Si4O5N2 on Si(001), Si atom (bonded to 4 Si at 2.37 to 2.43 Å; 2.9 Å from the defect's centre; 2.1 Å into the Si from the interface) at interstitial H (charge -1; 1.0 Å into the Si from the interface) in a stack / HSE06 ΔSCF (remark: atoms' shifts narrowly missed their lab check; one small model of the interface; a bond of the stack has broken; the frozen core made Si's shifts 12% too large in test molecules) / core-level Si 2p binding-energy shift (relative to the same atom without the defect) -0.50 eV
monoclinic HfO2(001) on amorphous SiO2, Si atom (bonded to 1 H at 1.50 Å and 3 O at 1.61 to 1.63 Å; bonded to the added H; 1.1 Å into the amorphous SiO2 from the interface) at interstitial H (charge -1; 0.5 Å into the amorphous SiO2 from the interface) in a stack / r2SCAN ΔSCF on HSE06 geometries (remark: atoms' shifts narrowly missed their lab check; one small model of the interface; the frozen core made Si's shifts 12% too large in test molecules) / core-level Si 2p binding-energy shift (relative to the mean line inside the amorphous SiO2 without the defect) -1.02 eV
Si3N4/Al0.25Ga0.75N (polar faces), Si atom (bonded to 4 N at 1.68 to 1.85 Å; 2.4 Å from the defect's centre; 1.6 Å into the amorphous Si3N4 from the interface at the N face (000-1) of Al0.25Ga0.75N) at an N vacancy (charge +3; 0.8 Å into the Al0.25Ga0.75N from the interface at the N face (000-1) of Al0.25Ga0.75N) in a stack / HSE06 ΔSCF (remark: atoms' shifts narrowly missed their lab check; one small model of the interface; the frozen core made Si's shifts 12% too large in test molecules) / core-level Si 2p binding-energy shift (relative to the same atom without the defect) 1.63 eV
SiO2-covered Si3N4, Si atom (bonded to 1 O at 1.62 Å and 3 N at 1.72 to 1.79 Å; bonded to the added O; 3.1 Å into the amorphous Si3N4 from the interface) at interstitial O (charge 0; 2.4 Å into the amorphous Si3N4 from the interface) in a stack / PBEsol ΔSCF on HSE06 geometries (remark: atoms' shifts narrowly missed their lab check; one small model of the interface; atoms move off their sites; the frozen core made Si's shifts 12% too large in test molecules) / core-level Si 2p binding-energy shift (relative to the mean line inside the amorphous Si3N4 without the defect) 0.56 eV / initial-state part of the Si 2p shift (relative to the mean line inside the amorphous Si3N4 without the defect) 0.40 eV / final-state (screening) part of the Si 2p shift (relative to the mean line inside the amorphous Si3N4 without the defect) 0.16 eV
HfO2/SiO2 on Si0.75Ge0.25(001) strained to Si, Si atom (bonded to 1 H at 1.55 Å, 2 Si at 2.36 to 2.38 Å and 1 P at 2.37 Å; bonded to the added H and P; 1.3 Å into the Si0.75Ge0.25 from the Si0.75Ge0.25/SiO2 interface at the channel's upper face) at P on Si's site with added H (charge 0; 1.9 Å into the Si0.75Ge0.25 from the Si0.75Ge0.25/SiO2 interface at the channel's upper face) in a stack / r2SCAN ΔSCF on HSE06 geometries (remark: atoms' shifts narrowly missed their lab check; one small model of the interface; the alloy is an ordered stand-in; the frozen core made Si's shifts 12% too large in test molecules) / core-level Si 2p binding-energy shift (relative to the mean line inside the Si0.75Ge0.25 without the defect) 0.28 eV
SiO2/GaN (polar faces), Si atom (bonded to 4 O at 1.57 to 2.04 Å; 4.3 Å from the defect's centre; 2.5 Å into the amorphous SiO2 from the interface at the Ga face (0001) of GaN) at an O vacancy with added H (charge +3; 1.6 Å into the amorphous SiO2 from the interface at the Ga face (0001) of GaN) in a stack / r2SCAN ΔSCF on HSE06 geometries (remark: atoms' shifts narrowly missed their lab check; one small model of the interface; atoms move off their sites; the passivant doesn't stay bonded at the defect; the frozen core made Si's shifts 12% too large in test molecules) / core-level Si 2p binding-energy shift (relative to the same atom without the defect) 2.46 eV
SiO2 on Si(110), Si atom (bonded to 2 O at 1.61 to 1.63 Å and 2 Si at 2.31 to 2.34 Å; bonded to the added O; 0.6 Å into the Si from the interface) at interstitial O (charge 0; 2.0 Å into the Si from the interface) in a stack / r2SCAN ΔSCF on HSE06 geometries (remark: atoms' shifts narrowly missed their lab check; one small model of the interface; the frozen core made Si's shifts 12% too large in test molecules) / core-level Si 2p binding-energy shift (relative to the mean line inside the Si without the defect) 1.46 eV
SiO2/4H-SiC(1-100), Si atom (bonded to 4 O at 1.57 to 1.71 Å; 3.2 Å from the defect's centre; 2.0 Å into the amorphous SiO2 from the interface) at a Si dangling bond (backed by three C) (charge +1; 0.6 Å into the 4H-SiC from the interface) in a stack / PBEsol ΔSCF on HSE06 geometries (remark: atoms' shifts narrowly missed their lab check; one small model of the interface; the frozen core made Si's shifts 12% too large in test molecules; includes this model's interface dipole) / core-level Si 2p binding-energy shift (relative to the mean line inside the 4H-SiC without the defect) 3.03 eV / initial-state part of the Si 2p shift (relative to the mean line inside the 4H-SiC without the defect) 1.97 eV / final-state (screening) part of the Si 2p shift (relative to the mean line inside the 4H-SiC without the defect) 1.06 eV